First-principles data

an optimally tuned hybrid with spin-orbit coupling run on Zn3HfTi2N6 (P31m) finished: calculated band gap = 2.30 eV
DFT (r2SCAN) run on LiBC (P63/mmc), temperature: 300 finished: lattice thermal conductivity in its best direction at 300 K by the Boltzmann equation in r2SCAN = 129.75 W/(m K), mean lattice thermal conductivity with one isotope of each element at 300 K by the Boltzmann equation in r2SCAN = 108.48 W/(m K), share of the heat-carrying phonons' scattering that is by four-phonon collisions at 300 K by the Boltzmann equation in r2SCAN = 10.7 %, free path beyond which half of the heat is carried at 300 K by the Boltzmann equation in r2SCAN = 42.3 nm, lattice thermal conductivity along a at 300 K by the Boltzmann equation in r2SCAN = 129.75 W/(m K), lattice thermal conductivity along b at 300 K by the Boltzmann equation in r2SCAN = 129.75 W/(m K)
r²SCAN with independent particles and HSE06's gap run on Tl12GeO16Te4 (#217) finished: spread of the onset of absorption between polarisations = 0.00 eV, electronic permittivity by independent particles = 4.88, limiting solar efficiency of a film 500 nm thick = 8.5 %, absorption coefficient at 589 nm = 0.00 per μm
rev-vdW-DF2 run on Mo4ZrO14 (#2) finished: density = 4.06 g/cm³, energy above competing phases = 43 meV/atom
Boltzmann equation in PET-MAD, on a structure that the potential relaxed and DFT didn't run on NaInO2 (sodium indate) (#141), temperature: 300 finished: mean lattice thermal conductivity at 300 K by the Boltzmann equation in a learned potential = 9.66 W/(m K), lattice thermal conductivity in its best direction at 300 K by the Boltzmann equation in a learned potential = 10.06 W/(m K), lattice thermal conductivity in its worst direction at 300 K by the Boltzmann equation in a learned potential = 8.85 W/(m K), ratio of the best direction's lattice thermal conductivity to the worst's at 300 K by the Boltzmann equation in a learned potential = 1.14, mean lattice thermal conductivity with one isotope of each element at 300 K by the Boltzmann equation in a learned potential = 9.66 W/(m K), mean width of the phonons, as a share of their frequency, at 300 K by the Boltzmann equation in a learned potential = 2.84 %
DFT (r2SCAN) run on MnAg2TeO6 (#163) finished: volume = 12.7 Å³ per atom
r²SCAN with the gap of HSE06, with independent particles run on CS2 (carbon bisulfide) (#122) finished: film's extinction coefficient k at 532 nm = 0.00, film's refractive index n at 532 nm = 2.78
DFT (r2SCAN) run on MgCuAgGeTe4 (#82) finished: volume = 30.1 Å³ per atom
r²SCAN+rVV10 run on Ni4Nb5P4 (#87) finished: shear modulus = 122 GPa, Young's modulus = 312 GPa
r²SCAN+rVV10 run on ordered Cs2Te1.5Se0.5S (#1) finished: net moment = 0.00 μB per atom
r²SCAN with the coupling to phonons run on LiB2C2 (Pnnm), spin-orbit: if heavy finished: Sommerfeld coefficient γ in r2SCAN, with any correction for spin-orbit coupling = 5.19 mJ/(mol K²)
r²SCAN+U with the gap of HSE06, with independent particles run on TaCuO3 (#167) finished: film's extinction coefficient k at 193 nm = 0.97, film's refractive index n at 193 nm = 2.56